First-principles data

[r2SCAN] Mn3ScSi (P2_1/m, No. 11): calculated density = 4.99 g/cm^3, decomposition energy (negative if stable) = 21 meV atom⁻¹, E_coh = 4.06 eV/atom, electronic density of states at the Fermi level N(E_F) = 0.72 per eV per atom
[r2SCAN] AgS2Tl (P-1, No. 2), spin polarization neglected: calculated density = 6.05 g/cm^3, E_coh = 2.88 eV/atom
[r2SCAN] ErMo3 (P4/nmm, No. 129): calculated density = 10.08 g/cm^3, decomposition energy (negative if stable) = 53 meV atom⁻¹, electronic density of states at the Fermi level N(E_F) = 0.78 per eV per atom
[PBEsol] OsSb2Sc3Zr3 (P-62m, No. 189): calculated density = 7.21 g/cm^3, decomposition energy (negative if stable) = 39 meV atom⁻¹, electronic density of states at the Fermi level N(E_F) = 1.54 per eV per atom
[r2SCAN+rVV10] Zn4As2Se (R3m): calculated density = 5.61 g/cm^3, decomposition energy (negative if stable) = 42 meV atom⁻¹, E_coh = 2.56 eV/atom, electronic density of states at the Fermi level N(E_F) = 0.04 per eV per atom
[r2SCAN+rVV10] SnSi2O5 (C2): calculated density = 3.89 g/cm^3, decomposition energy (negative if stable) = 24 meV atom⁻¹, E_coh = 6.05 eV/atom
[r2SCAN] CaSn2 (R-3m, No. 166): calculated density = 4.88 g/cm^3, E_coh = 3.42 eV/atom, electronic density of states at the Fermi level N(E_F) = 0.169 per eV per atom
[r2SCAN+rVV10] AuCrSnTe5 (Cm): calculated density = 7.24 g/cm^3, decomposition energy (negative if stable) = 36 meV atom⁻¹, E_coh = 3.17 eV/atom, electronic density of states at the Fermi level N(E_F) = 0.24 per eV per atom
[r2SCAN] Ag2CaHfO4 (P2, No. 3): calculated density = 6.75 g/cm^3, decomposition energy (negative if stable) = 22 meV atom⁻¹, E_coh = 5.51 eV/atom
[r2SCAN] Cr2InTi (P4mm, No. 99): calculated density = 6.90 g/cm^3, decomposition energy (negative if stable) = 17 meV atom⁻¹, E_coh = 3.63 eV/atom, electronic density of states at the Fermi level N(E_F) = 0.38 per eV per atom
[r2SCAN] Ir2B (P63/mmc): calculated density = 18.48 g/cm^3, E_coh = 6.97 eV/atom, electronic density of states at the Fermi level N(E_F) = 0.604 per eV per atom
[r2SCAN+rVV10] Cu2TiO3(SeO3) (Pbcm): calculated density = 4.85 g/cm^3, decomposition energy (negative if stable) = 51 meV atom⁻¹, E_coh = 4.84 eV/atom